First-principles data

the gas-phase ion-pair formation e⁻ + ReBr5 → ReBr4⁺ + Br⁻ + e⁻
functional: PBE0-D3(BJ)//ωB97X-D3(BJ)
remark: not checked against measurements
thermochemical threshold energy at 0 K: 6.62 eV

the gas-phase dissociative ionization e⁻ + n-C5H12 → nBu⁺ (rearranged) + CH3 + 2 e⁻, parent molecule: pentane
functional: ωB97M-V//ωB97X-D3(BJ)
thermochemical threshold energy at 0 K: 10.73 eV

reaction TeOBr2(g) + e⁻ → TeBr2⁺(g) + O⁻(g) + e⁻
functional: PBE0-D3(BJ)//ωB97X-D3(BJ)
remark: not checked against measurements
thermochemical threshold energy at 0 K: 10.58 eV

the gas-phase dissociative electron attachment e⁻ + As(OH)3 → As(OH)2⁻ + OH
functional: B2GP-PLYP-D3(BJ)//ωB97X-D3(BJ)
remark: not checked against measurements
thermochemical threshold energy at 0 K: 3.15 eV

the gas-phase ion-pair formation e⁻ + Pt(PF3)2 → Pt(PF3)⁺ + PF3⁻ + e⁻
functional: ωB97M-V//ωB97X-D3(BJ)
remark: not checked against measurements
thermochemical threshold energy at 0 K: 10.67 eV

gas-phase dissociative ionization e⁻ + SnCl2(NCMe) → SnCl2⁺ + MeCN + 2 e⁻, NCMe: acetonitrile
functional: B2GP-PLYP-D3(BJ)//ωB97X-D3(BJ)
remark: not checked against measurements
thermochemical threshold energy at 0 K: 10.60 eV

the gas-phase dissociative ionization e⁻ + SnOCl2 → SnOCl⁺ (rearranged) + Cl + 2 e⁻
functional: r²SCAN-D4//ωB97X-D3(BJ)
remark: not checked against measurements
thermochemical threshold energy at 0 K: 11.70 eV

gas-phase dissociative ionization e⁻ + Ti(NH2)2(NMe2) → Ti(NH2)2 + NMe2⁺ + 2 e⁻
functional: ωB97M-V//ωB97X-D3(BJ)
remark: not checked against measurements; unsure, as CCSD(T) disagrees; a ground state's spin is unsure; the ion is taken intact, though it has a lower isomer
thermochemical threshold energy at 0 K: 12.36 eV

gas-phase dissociative attachment of an electron to [CuCl]2 (ionic fragment: CuCl⁻, neutral fragment: CuCl)
functional: B2GP-PLYP-D3(BJ)//ωB97X-D3(BJ)
remark: not checked against measurements
thermochemical threshold energy at 0 K: 0.91 eV

gas-phase dissociative electron attachment e⁻ + ZnCl2(NMe3) → ZnCl2⁻ + NMe3
functional: B2GP-PLYP-D3(BJ)//ωB97X-D3(BJ)
remark: not checked against measurements
thermochemical threshold energy at 0 K: 0.05 eV

electron ionization of gaseous InBr with loss of a neutral bromine atom to leave In⁺ + 2e⁻
functional: ωB97M-V//ωB97X-D3(BJ)
remark: not checked against measurements
thermochemical threshold energy at 0 K: 9.54 eV

ionizing electron–Se(SH)2 collision producing Se(SH) + SH⁺ + 2e in the gas phase
functional: PBE0-D3(BJ)//ωB97X-D3(BJ)
remark: not checked against measurements
thermochemical threshold energy at 0 K: 12.54 eV

gas-phase ion-pair formation e⁻ + PH2(iPr) → PH(iPr)⁺ (rearranged) + H⁻ + e⁻
functional: ωB97M-V//ωB97X-D3(BJ)
remark: not checked against measurements
thermochemical threshold energy at 0 K: 10.35 eV

gas-phase electron-impact dissociative ionization CFBrI + e⁻ → I⁺ + CFBr + 2e⁻
functional: CCSD(T)//ωB97X-D3(BJ)
remark: not checked against measurements
thermochemical threshold energy at 0 K: 11.47 eV

gas-phase dissociative electron attachment e⁻ + NiCpF → NiCp⁻ + F
functional: B2GP-PLYP-D3(BJ)//ωB97X-D3(BJ)
remark: not checked against measurements; a ground state's spin is unsure
thermochemical threshold energy at 0 K: 3.94 eV

gas-phase electron-impact dissociative ionization GeOI + e⁻ → I⁺ + GeO + 2e⁻
functional: B2GP-PLYP-D3(BJ)//ωB97X-D3(BJ)
remark: not checked against measurements
thermochemical threshold energy at 0 K: 10.46 eV